Th(CN2)2 in Fddd was studied in r2SCAN+rVV10, where its formation energy per atom equals -0.87 eV atom⁻¹.

Y3Pd8Sb4 in Fm-3m, No. 225 was studied in DFT (r2SCAN), where its vF equals 2.53 10⁵ m/s.